Co2P2SeS (P21) by PBEsol → isotropic shear modulus μ (Hill approximation) 127.8 GPa, Young's modulus (Voigt–Reuss–Hill average) 305.8 GPa, highest Γ-point phonon frequency of the simulation cell 439.0 1/cm, energy relative to the composition-weighted average of CoPSe and CoPS in their P213 forms 15.81 meV atom⁻¹, Poisson's ratio (Voigt–Reuss–Hill average) 0.197, aggregate compressional wave velocity V_P 7.501 km s⁻¹
SrHg2In2 (I4/mmm) by HSE06 → atomic volume 27.4 Å3/atom